HoRh (110)/Rb2O (110) stack, coincidence cell 2 / r2SCAN+rVV10 with HSE06 band edges (remark: this method failed a lab check: a barrier's change between two metals on one substrate; 4f levels left out) / φ_Bn: 0.208 eV / φ_Bp: 2.54 eV
TbAs (100)/cubic ZnS (110) stack / r2SCAN+rVV10 with HSE06 band edges (remark: this method failed a lab check: a barrier's change between two metals on one substrate; 4f levels left out) / φ_Bn: 1.52 eV / φ_Bp: 1.89 eV